Simulation summary

Crystal	Space group	System	Functional	Remark	CBM effective mass [m0]
TaVO5	P2/m	under 10 GPa	BLYP	doubtful	0.70